First-principles data

Task: estimate the MS-B86bl result for HfNa2S3SeZn [No. 8].
Answer: computed smallest direct gap 2.249 eV